Simulation summary

Within PET-OMat-S (machine-learned potential), Co2Pt3Al5 (space group Cmmm) is found to have a ΔE_f of -0.78 eV/atom.
Within MACE-MPA-0 (machine-learned potential), ScBAl₂N₄ (space group Pm, #6) is found to have a ΔE_f of -1.16 eV/atom.
Within LAK, NiVGeSi (space group Pmn2₁, #31) (remark: doubtful: it includes the strain energy of another functional's geometry) is found to have a ΔE_f of -0.06 eV/atom.
HgPbBi2 (space group P4/mmm) was studied in DFT (LDA), where its ΔE_f equals 0.07 eV/atom.
When TaC (Fm-3m) is measured, the formation enthalpy is -143.6 kJ/mol (298 K). rocksalt TaC (space group Fm3̄m, #225) was studied in DFT-PBEsol, where its ΔE_f equals -0.68 eV/atom.
Ni₅Fe₄HoSi₄ (space group I4/mcm, #140) was studied in DFT-PBE, where its ΔE_f equals -0.52 eV/atom.
Within DFT-PBE, TiZr₂S₆ (space group P3̄m1, #164) is found to have a ΔE_f of -1.18 eV/atom.
NiSbTe4 (space group P2/m) was studied in PBE+D3(BJ), where its ΔE_f equals -0.11 eV/atom.
Mg2Co3Ni3C2 (space group P-4m2) was studied in DFT (LDA), where its ΔE_f equals -0.19 eV/atom.
Within DFT-PBEsol, AlMn₃Ir₄ (space group Im3̄m, #229) is found to have a ΔE_f of -0.28 eV/atom.
Within DFT-PBEsol, BaSrW2O6 (space group Fm-3m) is found to have a ΔE_f of -2.47 eV/atom.
ordered MgSi₀.₅Ge₀.₅O₃ (space group Cm, #8) was studied in MACE-MPA-0+D3(BJ) (machine-learned potential), where its ΔE_f equals -2.55 eV/atom.
Within r2SCAN+rVV10, Pt₂SnTaTe₈ (space group P2/m, #10) (remark: doubtful: it includes the strain energy of another functional's geometry) is found to have a ΔE_f of -0.28 eV/atom.
ZrTaS₃Te (space group P3m1, #156) was studied in PET-OMAD-S (machine-learned potential) (remark: doubtful: it includes the strain energy of another functional's geometry), where its ΔE_f equals -1.07 eV/atom.
Within DFT (LDA), PbZnSeTe (space group R3m) is found to have a ΔE_f of -0.30 eV/atom.
Hg7Se2Te5 (space group R3m) was studied in PET-OMat-S (machine-learned potential), where its ΔE_f equals -0.16 eV/atom.